| formula | symmetry | functional | frequency of the highest polar LO mode [1/cm] |
|---|---|---|---|
| cordylite-(Ce) NaBaCe2(CO3)4F | - | r2SCAN+U and HSE06 | 1564 |
| (NH4)2VOF4 | Pna21 | r2SCAN+U+rVV10 and HSE06 | 3460 |
| rhombohedral magnesium silicofluoride (MgSiF6) | R-3 | DFT-r2SCAN | 863 |
| monoclinic ruthenium tetraphosphide | - | DFT-r2SCAN | 516 |
| tetragonal SrCaSb | I4/mmm | r2SCAN and r2SCAN+rVV10 | 221 |
| rhombohedral La2SF4 | R-3m | DFT-r2SCAN | 429 |
| Na2ZnCl4 | Pnma | DFT-r2SCAN | 329 |
| orthorhombic K2FeCl5·H2O | Pnma | r2SCAN+U and HSE06 | 3524 |
| hexagonal Gd3WO6(BO3) | P63 | r2SCAN and HSE06 | 1367 |
| NH4MnAs3S6 | R3 | r2SCAN and PBEsol+U | 3395 |
| monoclinic C6H8CoO4 | C2/c | r2SCAN+rVV10 and HSE06 | 3107 |
| Fe(SeO3)F | P21/c | r2SCAN+U and HSE06 | 862 |
| tetragonal Ag2CdSiTe4 | I-42m | r2SCAN and r2SCAN+rVV10 | 359 |
| monoclinic La3BiO3 | C2/m | DFT-r2SCAN | 509 |
| trigonal LaHfSbO6 | P312 | DFT-r2SCAN | 683 |
| monoclinic Co2(AsO4)Cl | P21/m | r2SCAN+U and HSE06 | 986 |